DFT results

Q: What does r2SCAN give for the recoil ejection of SiH from the surface of H-terminated Si(111) (one H per surface Si atom) (SiH fragment given one common velocity, bound to the surface by 3 Si-Si bonds with its Si 1.50 Å lower than the top atom of the slab, 50° off the outward normal along a random unobstructed azimuth, 1.15 nm² lateral cell, 0 K) (remark: Bader's method divides the host's own bonds unreliably)?
A: The Bader charge on the kicked Si atom before the kick is 0.66 e and the mean Bader charge on the bonded Si neighbors before the kick is -0.03 e.

Q: What does r2SCAN give for the recoil ejection of SiHF from the surface of Si0.5Ge0.5(100)-(2×1), with one H on each dimer atom, then modified (added HF: 3.3 per nm²) (kick along the outward normal to the group SiHF as a whole, which has 2 Si-Ge bonds to the surface and whose Si lies 3.13 Å below the highest atom, 1.22 nm² cell at 0 K) (remark: Bader's method divides the host's own bonds unreliably)?
A: The Bader charge on the kicked Si atom before the kick is 1.67 e and the mean Bader charge on the bonded Ge neighbors before the kick is -0.23 e.